Simulation summary

- In<sub>4</sub>AlGaPAs<sub>5</sub> (space group No. 8): DFT (PBE) volume 27.2 Å³ per atom
- Pt<sub>2</sub>InAs (space group No. 31): DFT (PBEsol) volume 17.7 Å³ per atom